Simulation summary

| formula | case | method | remark | q_Bader of the reacting W atom at the transition state [e] | q_Bader of the reacting C atom at the transition state [e] | q_Bader of the reacting S atom at the transition state [e] |
|---|---|---|---|---|---|---|
| W (110), bare | reaction C2H5S* → C2H5* + S* at a full inhibitor layer of ethanethiol (bound by EtSH → C2H5S* + ½ H2; 6.1 per nm²), 1.48 nm² cell | r2SCAN+rVV10 | other bonds change too | 0.31 | -0.21 | -0.75 |